First-principles data

Ta2NbV in P4/mmm | r²SCAN | ε′(633 nm): -2.1 | imaginary part of the dielectric function at 633 nm: 17
Ta2Ru5Ge in Pbam | r²SCAN | ε′(633 nm): 16 | imaginary part of the dielectric function at 633 nm: 22
Sc4Te5S in C2/m | r²SCAN+rVV10 | ε′(633 nm): 8.8 | imaginary part of the dielectric function at 633 nm: 14
Ca₄Ag₃Sn in R-3m | r²SCAN | ε′(633 nm): -7.9 | imaginary part of the dielectric function at 633 nm: 7.3
LaY2Rh3 in P-3m1 | r²SCAN | ε′(633 nm): -2.1 | imaginary part of the dielectric function at 633 nm: 12
MgBi in C2/m | r²SCAN+rVV10 | ε′(633 nm): -1.3 | imaginary part of the dielectric function at 633 nm: 7.7
ZnIn₆Bi in C2/m | r²SCAN | ε′(633 nm): -36 | imaginary part of the dielectric function at 633 nm: 26
RhPd5Al6 in Cmmm | r²SCAN | ε′(633 nm): -6.7 | imaginary part of the dielectric function at 633 nm: 2.8
SrPdGa in P-6m2 | r²SCAN | ε′(633 nm): -9.7 | imaginary part of the dielectric function at 633 nm: 6.5
WPt in Amm2 | r²SCAN | ε′(633 nm): 11 | imaginary part of the dielectric function at 633 nm: 34
MnBe12 in I4/mmm | r²SCAN | ε′(633 nm): 4.4 | imaginary part of the dielectric function at 633 nm: 17
Pd₆AgBi₂ in C2/m | r²SCAN | ε′(633 nm): -4.9 | imaginary part of the dielectric function at 633 nm: 19
Ta₂WMn in Pmma | r²SCAN | ε′(633 nm): 5.4 | imaginary part of the dielectric function at 633 nm: 26
RhZn2Al in I-4m2 | r²SCAN | ε′(633 nm): 2.9 | imaginary part of the dielectric function at 633 nm: 14
YPt₈P₂ in C2/m | r²SCAN | ε′(633 nm): -2.9 | imaginary part of the dielectric function at 633 nm: 22
Zr₃InN in R-3c | r²SCAN | ε′(633 nm): 7.1 | imaginary part of the dielectric function at 633 nm: 16
ScHfAg₆ in Pmm2 | r²SCAN | ε′(633 nm): -1.2 | imaginary part of the dielectric function at 633 nm: 17
Ca₂Ru₃RhSi₄ in P-4m2 | r²SCAN | ε′(633 nm): 2.2 | imaginary part of the dielectric function at 633 nm: 16
LaRuRh₂B in P4/mmm | r²SCAN | ε′(633 nm): 8.8 | imaginary part of the dielectric function at 633 nm: 17
Zr₂CoCu in P4/mmm | r²SCAN | ε′(633 nm): 0.28 | imaginary part of the dielectric function at 633 nm: 14
Mg2In in Immm | r²SCAN | ε′(633 nm): -38 | imaginary part of the dielectric function at 633 nm: 27
Ba2MgSn3 in Cm | r²SCAN | ε′(633 nm): 8.3 | imaginary part of the dielectric function at 633 nm: 16
Y₅Bi₄As in I4/mmm | r²SCAN+rVV10 | ε′(633 nm): 9.2 | imaginary part of the dielectric function at 633 nm: 12
YCu₂Ga in P6₃/mmc | r²SCAN | ε′(633 nm): 3.9 | imaginary part of the dielectric function at 633 nm: 12
europium monosilicide in Cmcm | r²SCAN | ε′(633 nm): 9.6 | imaginary part of the dielectric function at 633 nm: 9.5
Mn₂FeSi in F-43m | r²SCAN | ε′(633 nm): 16 | imaginary part of the dielectric function at 633 nm: 23
Pd₃Cu₂Au₃ in Immm | r²SCAN | ε′(633 nm): -7.9 | imaginary part of the dielectric function at 633 nm: 16
Hf₂Cu₂Zn in P4/mbm | r²SCAN | ε′(633 nm): -2.1 | imaginary part of the dielectric function at 633 nm: 21
W₂PdPt₃ in Pmm2 | r²SCAN | ε′(633 nm): 8.0 | imaginary part of the dielectric function at 633 nm: 27
La₄Sb₂PSe in P2/m | r²SCAN+rVV10 | ε′(633 nm): 8.1 | imaginary part of the dielectric function at 633 nm: 7.5
Y₂Pd₄Ga₃ in Cmce | r²SCAN | ε′(633 nm): -5.6 | imaginary part of the dielectric function at 633 nm: 16
Y₆PtCu₂ in Immm | r²SCAN | ε′(633 nm): -3.9 | imaginary part of the dielectric function at 633 nm: 21